DFT results

Compound; System; Theory; Remark; Spin moment of the ferromagnetic slab after coating minus that before [μB per molecule]
bare Co(0001) substrate; ordered monolayer of the phosphonic acid C8H19O3P (R-PO(OH)2 → RPO3* + H2, R = octyl), molecules packed at 3.17 per nm², 1 to a cell; BEEF-vdW on rev-vdW-DF2 geometries; "not checked against measurements; uncertain by about 0.2 μB"; 0.2